[r²SCAN+rVV10] orthorhombic antipolar Hf₀.₅Zr₀.₅O₂ (space group No. 61, Pbca) containing indium on 6.25% and tantalum on 6.25% of its cation sites, zero external stress, random alloy modelled by one Hf₁₄Zr₁₄In₂Ta₂O₆₄ SQS: volume/cation = 33.17 Å³
[r2SCAN] amorphous mixed oxide of indium, gallium and zinc in the atomic proportions 4:1:1, H atom (neighbours Ga at 1.58 Å (which has 3 O); nearest O at 2.65 and 2.72 Å) at an O vacancy holding one H (charge +1; as H on metal; the missing O was bonded to 1 In and 2 Ga; nearest metals Ga at 1.8 Å, In at 2.3 Å, Ga at 2.7 Å, In at 3.6 Å and In at 3.6 Å) (remark: such values missed their lab check, which had only other elements; a learned potential made the glass): ²H quadrupolar coupling constant (C_Q) = 0.069 MHz, quadrupolar asymmetry parameter ηQ = 0.12
[rev-vdW-DF2] the reaction SiCl2* → SiCl* + Cl* on Si-terminated NbSi2(10-12) (remark: this method missed its lab check): barrier height from the adsorbed reactant to the transition state = 0.21 eV, energy of the activated complex relative to the reactant in the gas phase = -1.84 eV
[r²SCAN-D4 on a saddle from the learned potential OrbMol-v2] the gas-phase abstraction InCl3 + SiCl3 → InCl2 + SiCl4 (remark: not checked against measurements; DFT didn't confirm this saddle): electronic energy of the doublet transition state relative to the separated reactants = -27.2 kJ/mol
[r²SCAN+rVV10] PbTiO₃ with the perovskite structure, (001) film at 0% biaxial strain, space group Amm2 (remark: not checked against measurements): ΔE_strain relative to the unstrained structure = 27.9 meV per formula unit, mean biaxial stress (negative if compressive) = 0.1 GPa
[ωB97M-V/SMD//B3LYP-D4 with 12 explicit outer waters plus a DLPNO-CCSD(T) correction found without them] deprotonation of aqueous [Au(NH₃)(H₂O)₃]³⁺ to give [Au(NH₃)(OH)(H₂O)₂]²⁺ and H⁺ (remark: the same calculation in ωB97M-V/SMD missed its lab check; the method's mean absolute error on like measurements is 1.9 log units): ionisation constant pKa at 25 °C = -4.2
[HSE06-D3(BJ)//r²SCAN+rVV10 with a ωB97M-V cluster correction] otherwise H-terminated Si(110), reaction GeH2(g) → GeH2* (addition to dangling bonds; the Ge atom bridges the two sites) at two bonded surface atoms (bare Ge and bare Ge), in-plane supercell area 1.25 nm² (remark: not checked against measurements): energy of the product relative to the separated reactants = -2.12 eV
[LAK on r²SCAN geometries] glassy InGaZnO₄, O atom (bonded to 1 In, 2 Ga and 1 Zn; 3.23 Å from the defect) at an O vacancy (charge +2; the missing O was bonded to 3 In and 1 Ga; nearest metals Ga at 2.1 Å, In at 2.3 Å, In at 2.4 Å, In at 2.5 Å and Zn at 3.1 Å) (remark: such values missed their lab check; a learned potential made the glass; includes a lasting rearrangement of the glass): NQCC C_Q for ¹⁷O = 2.67 MHz